Computed values

Q: What does r2SCAN on HSE06 geometries give for a complex of substitutional N on the O site and H in an interstitial position in monoclinic zirconia in #14 (charge -1, spin 1/2, on the O site with 3 Zr at a mean 2.09 Å, about C1 symmetry, nucleus: Zr with 7 O at 2.09 to 2.27 Å, 3.3 Å from the atom with the most spin) (remark: hardly checked against measurements for such a metal; this charge is never the stable one; much of the isotropic part may be the PAW potential's error; the isotropic part is numerically unsure by about 3 MHz; the orbital term is left out, and may be large; the isotropic part lacks core polarization; in a test radical the isotropic part was over 25% off the all-electron value)?
A: The ⁹¹Zr Fermi contact term A_iso is 27.5 MHz.

Q: What does r2SCAN on HSE06 geometries give for a vacancy on the Zr sublattice in monoclinic HZO in #7 (polar orthorhombic phase, Hf and Zr in alternate (001) planes, charge -3, spin 1/2, about C1 symmetry, nucleus: Zr with 7 O at 2.01 to 2.28 Å, 2.13 Å from the atom with the most spin) (remark: this charge is never the stable one; the isotropic part is numerically unsure by about 3 MHz; the isotropic part lacks core polarization; in a test radical the isotropic part was over 25% off the all-electron value)?
A: The ⁹¹Zr Fermi contact term A_iso is 9.88 MHz.